crystal  symmetry  case  theory  remark  result
ZB gallium monoarsenide  -  complex formed by an As-on-Ga antisite defect and a Ga monovacancy ($\mathrm{As_{Ga}}$–$\mathrm{V_{Ga}}$), total magnetization (μB): 2 for q = +1, 1 for q = 0  HISS  the same atoms are lower as another defect; the spin is unsure; this method missed its lab check  E(+/0) - E$_{VBM}$ 0.25 eV; donor ionization energy (+/0) 1.47 eV
niobium diboride  P6/mmm  migration of the Pt interstitial  PBEsol on r2SCAN geometries  not checked against measurements  activation energy for migration within the (001) plane 4.49 eV; upper bound on the migration barrier for three-dimensional diffusion 4.53 eV; solution energy at the highest saddle point, relative to bulk Pt 11.34 eV; ΔE (true interstitial − most stable form, on a host atom's site) 4.41 eV; diffusion barrier between interstitial sites, excluding paths that rest on a host atom's site 0.08 eV
vacuum-separated HfO$_2$ (101) slab containing 3 cation planes and constructed from the tetragonal structure (space group P42/nmc)  -  orientation given for a 3.6 × 3.6 × 5.2 Å bulk cell, each surface carrying 4 adsorbed H$_2$O per 45 Å²  LDA on r2SCAN+rVV10 geometries  the same calculation in r2SCAN+rVV10 missed its lab check; the bare film is only metastable; it may have no barrier to the lower form; only metastable  ΔE$_{ads}$ per H$_2$O vs. the bare slab (exothermic if negative) -1.494 eV
hcp titanium  -  substitutional Rh ($\mathrm{Rh_{Ti}}$)  DFT-PBEsol  this method missed its lab check  Ω$_{rel}$ -5.3 Å³; strain derivative of the formation energy under tensile biaxial strain in the (001) plane 32 meV/%; strain derivative of the defect formation energy under uniaxial tension along [100] 9 meV/%
bond-breaking step CH$_3$CH$_2$OH* → CH$_2$CH$_2$OH* + H* on oxygen-precovered molybdenum (110), 10.7 O nm⁻²  -  in-plane cell area 1.12 nm²  RPBE//rev-vdW-DF2  the layer rearranges into a lower form than its reference; the layer has a lower arrangement that the search missed; the layer rearranges into a higher form than its reference, and a lower one may exist  reverse activation barrier from the separately adsorbed products 0.79 eV
single Bi adatom on clean NiSi(010) (Pnma setting with b as the shortest axis)  -  -  rev-vdW-DF2  the same calculation in r2SCAN+rVV10 missed its lab check on metal adatoms; the thin slab distorts; the surface is metastable, as it has a lower form  adatom adsorption energy, E$_{ads}$ = E(slab+atom) − E(slab) − E(atom) -3.635 eV
free-standing ZrO$_2$ slab (parent phase: monoclinic P21/c, orientation: (001), cation layers: 6)  -  2 Sm_Zr and 1 V_O in a bare 2×1 cell of 54 Å², dopants in the first subsurface cation layer  LDA on r2SCAN+rVV10 geometries  not checked against measurements; includes a lasting rearrangement of the host  Sm substitution energy, bixbyite-structure Sm$_2$O$_3$ consumed and monoclinic ZrO$_2$ produced -0.271 eV per Sm; dopant-induced shift in the vacuum-level step ΔE$_{vac}$ (dopant side minus far side) -0.47 eV
amorphous In-Ga-Zn oxide (In:Ga:Zn = 1:4:1)  -  O atom (bonded to 1 In and 2 Ga at 1.88 to 2.08 Å), defect-free, quenched sample 7  r2SCAN with semicore states  such values missed their lab check; a learned potential made the glass  oxygen-17 quadrupolar coupling C_Q 4.63 MHz
amorphous In-Zn oxide (In:Zn = 1:5)  -  O atom (bonded to 1 In and 3 Zn; to 4 Zn without the defect; 3.75 Å from the defect) at interstitial H (charge +1; as a hydroxyl; nearest metals In at 2.5 Å, Zn at 2.5 Å, Zn at 2.6 Å, Zn at 2.8 Å and Zn at 2.8 Å)  HSE06 on r2SCAN geometries  such values missed their lab check; a learned potential made the glass; includes a lasting rearrangement of the glass  oxygen-17 quadrupolar coupling C_Q -1.99 MHz
SiH$_4$ on Co/Si-terminated CoSi(100) with 0.6 iPr-dad nm⁻² preadsorbed  -  1.56 nm² cell, iPr-dad: 1,4-diisopropyl-1,4-diazabutadiene  rev-vdW-DF2  an adsorbed state may be short-lived  nearest surface Co distance from adsorbate Si 2.31 Å; nearest surface Co distance from adsorbate H 1.51 Å; longest Si-H bond length in the adsorbate 1.86 Å
Zr(CH3)2Cp adsorbed on Al-terminated D023-ZrAl3(110)  -  -  rev-vdW-DF2  this method missed its lab check  reaction energy of formation from solid zirconium, gaseous CH$_4$ and gaseous H$_2$ 4.46 eV
F-terminated α-Al$_2$O$_3$(0001) (15.3 F/nm²)  -  ligand transfer F* + SiCl4 → Cl* + SiFCl3, which hands Cl to a top Al atom (originally bonded to 3 O and 3 F; already with 2 Cl in place of as many F), surface area of 1.37 nm² per cell  transition-state theory on ωB97M-V//r2SCAN+rVV10  r2SCAN+rVV10 missed its lab check on barriers; a higher saddle may lie on the way; a lower path may exist; a surface atom is also pulled from its site  log10 of the reaction rate per free site (s⁻¹) from the gas at 1 Torr and 150 °C -26.1; log10 of the reaction rate per free site (s⁻¹) from the gas at 1 Torr and 250 °C -20.5; log10 of the reaction rate per free site (s⁻¹) from the gas at 1 Torr and 350 °C -16.7; base-10 logarithm of the forward rate constant in s⁻¹ at 150 °C, with the adsorbed state as the initial state -19.1; base-10 logarithm of the forward rate constant in s⁻¹ at 250 °C, with the adsorbed state as the initial state -12.9; base-10 logarithm of the forward rate constant in s⁻¹ at 350 °C, with the adsorbed state as the initial state -8.6
4H-carborundum  -  complex formed by a substitutional B impurity at the C site and a Si-on-C antisite defect ($\mathrm{B_{C}}$–$\mathrm{Si_{C}}$), 4H polytype, charge +1, on the C site with 4 Si at 1.89 Å, atom: C with 4 Si at 1.89 to 1.91 Å, 3.3 Å from the defect  r2SCAN ΔSCF  such values missed their lab check  ΔE$_B$(C 1s) relative to the same site in the perfect lattice 0.50 eV; C 1s BE shift referenced to the mean over C sites in the pristine host 0.53 eV; initial-state component of the carbon 1s XPS chemical shift, referenced to the same crystallographic site in the defect-free host 0.66 eV; screening contribution to the C 1s binding-energy shift with respect to the corresponding site in the pristine crystal -0.16 eV
amorphous 2:3:1 indium-gallium-zinc oxide  -  O atom (bonded to 1 In and 2 Ga; 3.39 Å from the defect) at interstitial H (charge +1; as a hydroxyl; nearest metals Ga at 2.5 Å, Ga at 2.6 Å, Ga at 2.6 Å, Zn at 2.7 Å and In at 2.8 Å)  LAK on r2SCAN geometries  such values missed their lab check; a learned potential made the glass  oxygen-17 quadrupolar coupling C_Q 5.47 MHz
GaF$_3$(01$\bar{1}$2) plus one GaF$_3$ unit  -  reaction Ga* + 3 F* + 3 CH3OH(g) → Ga(OCH3)3(g) + 3 HF(g) at the added Ga atom (originally bonded to 6 F), surface area of 2.01 nm² per cell  rev-vdW-DF2//r2SCAN+rVV10  r2SCAN+rVV10 missed its lab check on which materials etch  overall reaction energy per removed atom 2.89 eV
gas-phase addition pathway from WOF$_4$ + HBr to W(OH)BrF$_4$  -  -  ωB97M-V//ωB97X-D3(BJ)  not checked against measurements  ΔH‡(298 K) relative to separated reactants on the singlet surface 86.3 kJ mol⁻¹